DFT results

AlN(0001), with three F for every four top Al atoms, surface Al atom (bonded to 3 N, and to Cl of the adsorbate; 1.7 Å below the adsorbate-free surface's top heavy atom) beside reacted SiH2Cl2 (split into ClH2Si (on Al and F) and Cl (on Al)), coverage 1.00 per nm² / r2SCAN ΔSCF on r2SCAN+rVV10 geometries (remark: its lab check passed, but had no case like this; the slab has an unscreened polarization field; the slab's own field lowers the top's lines by roughly 0.55 eV against the substrate's; other products may be lower) / core-level Al 2p3/2 binding-energy shift (relative to the substrate's own line): -0.19 eV / initial-state part of the Al 2p3/2 shift (relative to the substrate's own line): -0.33 eV
hydroxylated (1-102)-oriented α-Al2O3 slab with 4.1 singly coordinated and 4.1 bridging OH groups per nm², surface Al atom (bonded to 6 O; 1.7 Å below the adsorbate-free surface's top heavy atom) beside reacted HBr (split into Br (on Al) and H (on O)), surface coverage 0.82 nm⁻² / HSE06 ΔSCF on r2SCAN+rVV10 geometries (remark: its lab check passed, but had no case like this; other products may be lower) / core-level Al 2p3/2 binding-energy shift (relative to the substrate's own line): 0.31 eV
pristine RuAl (110) facet, surface Al atom (bonded to 6 Ru and 3 Al, and to Ru of the adsorbate; 0.2 Å below the adsorbate-free surface's top heavy atom; one of 2 alike) beside intact adsorbed (benzene)(1,3-cyclohexadiene)ruthenium, surface coverage 1.00 nm⁻² / RPBE ΔSCF on r2SCAN+rVV10 geometries (remark: its lab check passed, but had no case like this; partly dissociated, with a bond stretched by over 18%; at best metastable, as a reacted form is lower) / core-level Al 2p3/2 binding-energy shift (relative to the substrate's own line): -0.09 eV
bare monoclinic-phase HfO2 (001) substrate, Al atom (bonded to 3 Cl, and to 2 O of the surface) of intact adsorbed AlCl3, surface coverage 0.95 nm⁻² / HSE06 ΔSCF on r2SCAN+rVV10 geometries (remark: not checked against measurements; the surface is metastable, as it has a lower form; at best metastable, as a reacted form is lower) / core-level Al 2p3/2 binding-energy shift (relative to Al bonded to 3 Cl in gaseous AlCl3): -2.86 eV
uncovered (110) face of tungsten, Al atom (in C2H6Al; bonded to 2 C, and to 4 W of the surface) of the adsorbed product of the step AlHMe2 → AlMe2* + H*, surface coverage 0.88 nm⁻² / PBEsol ΔSCF on r2SCAN+rVV10 geometries (remark: not checked against measurements; the product may have lower forms) / core-level Al 2p3/2 binding-energy shift (relative to Al bonded to H and 2 C in gaseous AlHMe2, after adding the adsorbate-free surface's work function): -2.56 eV